First-principles data

crystal; symmetry; case; method; remark; surface energy per unit area [J/m²]
Li2CuSb (331); F-43m; -; r2SCAN+rVV10; may be polar; 0.7
TeSe (10-11); P3121; -; r2SCAN+rVV10; -; 0.3
Sr2IrO5; Pna21; (001) surface; r2SCAN+rVV10; -; 0.8
Fe3CoGa (01-15); R-3m; -; DFT (r2SCAN); -; 2.3
rhombohedral barium titanate (10-10); -; -; DFT (r2SCAN); -; 1.0
Mo3Mn3B8 (110); Pmm2; -; DFT (r2SCAN); -; 2.1
PbI2Cl2; C2/c; (20-1) surface; r2SCAN+rVV10; perhaps lowered by a distortion; 0.1
Co3Ga2Ge (100); Cmmm; -; DFT (r2SCAN); -; 1.4
HfRuP; P-62m; (11-21) surface; DFT (r2SCAN); -; 1.8
hexagonal La2O3; P-3m1; (01-11) surface; DFT (r2SCAN); -; 0.8
ZrFe6Ga6; Immm; (101) surface; DFT (r2SCAN); -; 1.8
Ti5Ga2C3 (10-11); R-3m; -; DFT (r2SCAN); -; 2.3
Ag3BiTe4 (001); C2/m; -; r2SCAN+rVV10; -; 0.5
Mn5Co2 (10-14); R-3m; -; DFT (r2SCAN); -; 2.2
cubic BaNbO3 (310); -; -; DFT (r2SCAN); -; 1.5
LaMg3H8 (221); Pm-3m; -; DFT (r2SCAN); -; 0.3